Calculated properties

Crystal  System  Functional  Remark  Electric field in the film perpendicular to the interfaces (positive in the polarisation direction) [MV/cm]
ferroelectric Pca2_1 ZrO2(001) film sandwiched between C-terminated TaC(111) electrodes under short-circuit conditions  film thickness 8 cation planes, misfit strain taken up by rock-salt TaC, sharp interfaces, no domain walls, P measured from cubic fluorite  TASK on r2SCAN+rVV10 geometries  not checked against measurements; an electrode reconstructed  0.2
RhAl(001)/KNbO3(001)/RhAl(001) capacitor (P4mm film, Rh-terminated electrodes) under short-circuit boundary conditions  17 cation-containing layers, NbO2 facing the electrodes, RhAl of CsCl type strained into registry with the film, atomically abrupt, monodomain  LDA on r2SCAN+rVV10 geometries  not checked against measurements; the electrode is strained by up to 5.6%; sensitive to the k-mesh; carriers spilled into the film in r2SCAN+rVV10, so barriers and fields reflect a pinned band edge, not the interface  -1.0